Crystal, Space group, System, Method, Remark, net magnetic moment μ [Bohr magnetons per atom]
VPb₂O₄, "I4/mmm, no. 139", -, DFT (PBEsol), -, 0.1
MnSr₂O₄, "I4/mmm, no. 139", (100) plane strained biaxially by +1.2%, DFT (PBEsol), not the ground state, 0.4
MoKCs₂BrF₅, "I4mm, no. 107", (001) plane strained biaxially by +3%, M08-HX, -, 0.3
Sn₃CoRe₂, "Cmmm, no. 65", keeping the Mn₂CoSn₃ lattice, WC, doubtful: the result may owe much to the strain of another method's geometry, 0.2